Task: estimate the RPBE result for CaSi2 (R-3m) (remark: not checked against measurements).
Answer: E_f(Schottky) per formula unit, defects at infinite separation 2.44 eV, formation energy of a well-separated antisite pair 5.31 eV, Ca Frenkel pair formation energy for well-separated defects 4.54 eV and Si Frenkel pair formation energy for well-separated defects 2.85 eV

Q: What does PBEsol give for trimolybdenum silicide (Pm3̄n) (remark: not checked against measurements)?
A: The E_f(Schottky) per formula unit, defects at infinite separation is 9.40 eV, the formation energy of a well-separated antisite pair is 3.65 eV and the Mo Frenkel pair formation energy for well-separated defects is 9.88 eV.

Q: What does PBEsol give for pentatitanium trisilicide (P6₃/mcm) (remark: not checked against measurements)?
A: The E_f(Schottky) per formula unit, defects at infinite separation is 20.78 eV, the formation energy of a well-separated antisite pair is 4.79 eV, the Ti Frenkel pair formation energy for well-separated defects is 5.48 eV and the Si Frenkel pair formation energy for well-separated defects is 3.61 eV.

Task: estimate the PBEsol result for Al₃Ni (Pnma) (remark: not checked against measurements).
Answer: E_f(Schottky) per formula unit, defects at infinite separation 5.82 eV, formation energy of a well-separated antisite pair 2.66 eV, Al Frenkel pair formation energy for well-separated defects 4.00 eV and Ni Frenkel pair formation energy for well-separated defects 2.21 eV

Q: What does RPBE give for pentatungsten trisilicide (I4/mcm) (remark: not checked against measurements)?
A: The E_f(Schottky) per formula unit, defects at infinite separation is 3.49 eV, the formation energy of a well-separated antisite pair is 1.92 eV, the W Frenkel pair formation energy for well-separated defects is 5.84 eV and the Si Frenkel pair formation energy for well-separated defects is 5.65 eV.

Q: What does r2SCAN give for Al₃Hf (I4/mmm) (D022 structure) (remark: not checked against measurements)?
A: The E_f(Schottky) per formula unit, defects at infinite separation is 8.65 eV, the formation energy of a well-separated antisite pair is 3.28 eV, the Al Frenkel pair formation energy for well-separated defects is 3.11 eV and the Hf Frenkel pair formation energy for well-separated defects is 5.72 eV.

Task: estimate the r2SCAN result for Al₈Mo₃ (C2/m) (cell with β = 101°) (remark: not checked against measurements; uses lower magnetic states in which it wasn't relaxed).
Answer: E_f(Schottky) per formula unit, defects at infinite separation 22.64 eV, formation energy of a well-separated antisite pair 4.02 eV, Al Frenkel pair formation energy for well-separated defects 6.20 eV and Mo Frenkel pair formation energy for well-separated defects 7.82 eV

Task: estimate the RPBE result for LuSi (Cmcm) (remark: not checked against measurements).
Answer: E_f(Schottky) per formula unit, defects at infinite separation 3.70 eV, formation energy of a well-separated antisite pair 6.77 eV, Lu Frenkel pair formation energy for well-separated defects 8.56 eV and Si Frenkel pair formation energy for well-separated defects 5.02 eV

Q: What does PBEsol give for ScAl (Pm3̄m) (remark: not checked against measurements)?
A: The E_f(Schottky) per formula unit, defects at infinite separation is 1.87 eV, the formation energy of a well-separated antisite pair is 1.94 eV, the Sc Frenkel pair formation energy for well-separated defects is 4.88 eV and the Al Frenkel pair formation energy for well-separated defects is 4.30 eV.

Task: estimate the r2SCAN result for osmium monosilicide (Pm3̄m) (remark: not checked against measurements; uses lower magnetic states in which it wasn't relaxed).
Answer: E_f(Schottky) per formula unit, defects at infinite separation 1.78 eV, formation energy of a well-separated antisite pair 7.36 eV, Os Frenkel pair formation energy for well-separated defects 9.84 eV and Si Frenkel pair formation energy for well-separated defects 7.68 eV

Q: What does PBEsol give for cobalt disilicide (Fm3̄m) (remark: not checked against measurements)?
A: The E_f(Schottky) per formula unit, defects at infinite separation is 5.74 eV, the formation energy of a well-separated antisite pair is 3.20 eV, the Co Frenkel pair formation energy for well-separated defects is 1.31 eV and the Si Frenkel pair formation energy for well-separated defects is 4.68 eV.

Q: What does RPBE give for CaSi (Cmcm) (remark: not checked against measurements)?
A: The E_f(Schottky) per formula unit, defects at infinite separation is 2.46 eV, the formation energy of a well-separated antisite pair is 5.13 eV, the Ca Frenkel pair formation energy for well-separated defects is 4.97 eV and the Si Frenkel pair formation energy for well-separated defects is 3.58 eV.